{"formula": "GaAs(110), with one OH on each top Ga and one H on each top As", "case": "C atom (in C2H6In; bonded to 3 H and In; one of 2 alike) of the adsorbed product of the step O-H* + InMe3 → O-InMe2* + CH4, coverage 0.74 per nm²", "xc": "HSE06 ΔSCF on r2SCAN+rVV10 geometries", "remark": "not checked against measurements; the surface is metastable, as it has a lower form; the product may have lower forms", "C 1s binding energy shift with respect to C bound to 3 H and one In in gaseous trimethylindium [eV]": -1.12}
{"formula": "GaSb", "case": "B hopping between interstitial positions, path: the lowest for long-range travel, charge +1", "xc": "PBEsol", "remark": "not checked against measurements", "E_mig [eV]": 0.98}
{"formula": "a 6-atom Fe cluster on monolayer 1T-HfS2", "case": "unreacted with the surface", "xc": "r2SCAN+rVV10", "remark": "this method missed its lab check; rests on an intact structure that is metastable against reacting with the surface; its magnetic state differs between methods; the flat form isn't level", "flat-lying to heaped or upright conversion energy [eV]": -0.30}
{"formula": "amorphous In-Ga-Zn-O (In:Ga:Zn = 10:1:1)", "case": "O atom (bonded to 3 In; 3.73 Å from the defect) at an O vacancy holding two H (charge +2; as one H on metal and a hydroxyl; the missing O was bonded to 3 In and 1 Ga; nearest metals Ga at 1.8 Å, In at 2.2 Å, In at 2.5 Å, In at 2.8 Å and In at 3.6 Å)", "xc": "r2SCAN", "remark": "such values missed their lab check; a learned potential made the glass; includes a lasting rearrangement of the glass", "¹⁷O quadrupole coupling constant (C_Q) [MHz]": 5.75, "EFG tensor asymmetry": 0.62}